First-principles data

Task: estimate the ωB97M-V/SMD//B3LYP-D4 with no outer waters result for Ru(C$_{3}$H$_{4}$N$_{2}$)$_{3}$(H$_{2}$O)$_{3}$³⁺ (aq) (octahedral, doublet, ligand bound by 3 ring N, protonated at ring N ×3; ligand, in any protonation state: imidazole).
Answer: HOMO energy -9.423 eV, orbital energy of the possibly diffuse LUMO -1.742 eV, continuum solvation energy -1531.0 kJ mol⁻¹ and total dipole moment (COM origin) 8.93 D

Q: What does ωB97M-V/SMD//B3LYP-D4 with no outer waters give for [WO$_{3}$(C$_{6}$H$_{5}$O$_{3}$)(OH)]²⁻ in aqueous solution (distorted octahedral, singlet, ligand bound by 1 carbonyl O and 1 phenolic O; ligand, in any protonation state: maltolate)?
A: The HOMO energy is -8.073 eV, the orbital energy of the possibly diffuse LUMO is 0.673 eV, the continuum solvation energy is -963.4 kJ mol⁻¹ and the total dipole moment (COM origin) is 21.84 D.

Task: estimate the ωB97M-V/SMD//B3LYP-D4 with no outer waters result for [Pd(C$_{3}$H$_{2}$O$_{4}$)$_{2}$]²⁻ in aqueous solution (square planar, singlet, ligand bound by 4 carboxyl O; ligand, in any protonation state: malonate).
Answer: HOMO energy -9.581 eV, orbital energy of the possibly diffuse LUMO 0.475 eV, continuum solvation energy -701.2 kJ mol⁻¹ and total dipole moment (COM origin) 5.25 D

Task: estimate the ωB97M-V/SMD//B3LYP-D4 with no outer waters result for [Ta(C$_{6}$H$_{6}$NO$_{6}$)(OH)$_{2}$(H$_{2}$O)] in water (pentagonal bipyramidal, singlet, ligand bound by 1 amine N and 3 carboxyl O; ligand, in any protonation state: nitrilotriacetate).
Answer: HOMO energy -10.464 eV, orbital energy of the possibly diffuse LUMO 0.325 eV, continuum solvation energy -186.1 kJ mol⁻¹ and molecular dipole moment 9.36 D

Q: What does ωB97M-V/SMD//B3LYP-D4 with no outer waters give for the monoanion [Zn(C$_{6}$H$_{6}$NO$_{6}$)(H$_{2}$O)$_{2}$]⁻ in water solution (distorted octahedral, singlet, ligand bound by 1 amine N and 3 carboxyl O; ligand, in any protonation state: nitrilotriacetate)?
A: The HOMO energy is -9.303 eV, the orbital energy of the possibly diffuse LUMO is 0.552 eV, the continuum solvation energy is -390.3 kJ mol⁻¹ and the total dipole moment (COM origin) is 13.52 D.

Task: estimate the ωB97M-V/SMD//B3LYP-D4 with no outer waters result for the dication [VO(NH$_{2}$OH)(H$_{2}$O)$_{4}$]²⁺ in water (distorted octahedral, doublet, ligand bound by 1 O on N, protonated at amine N; ligand, in any protonation state: hydroxylamine).
Answer: HOMO energy -10.491 eV, orbital energy of the possibly diffuse LUMO 0.004 eV, continuum solvation energy -925.8 kJ mol⁻¹ and total dipole moment (COM origin) 9.28 D

Q: What does ωB97M-V/SMD//B3LYP-D4 with no outer waters give for the dication [Ti(C$_{3}$H$_{5}$O$_{3}$)(OH)(H$_{2}$O)$_{3}$]²⁺ in water (distorted octahedral, singlet, ligand bound by 1 alcohol O and 1 carboxyl O, protonated at carboxyl O; ligand, in any protonation state: L-lactate)?
A: The HOMO energy is -11.503 eV, the orbital energy of the possibly diffuse LUMO is -0.612 eV, the continuum solvation energy is -874.9 kJ mol⁻¹ and the total dipole moment (COM origin) is 10.55 D.

Task: estimate the ωB97M-V/SMD//B3LYP-D4 with no outer waters result for [La(C$_{2}$H$_{3}$O$_{2}$)$_{2}$(H$_{2}$O)$_{5}$]⁺ in aqueous solution (distorted capped square antiprismatic, singlet, ligand bound by 4 carboxyl O; ligand, in any protonation state: acetate).
Answer: HOMO energy -10.272 eV, orbital energy of the possibly diffuse LUMO 0.384 eV, continuum solvation energy -377.7 kJ mol⁻¹ and total dipole moment (COM origin) 2.78 D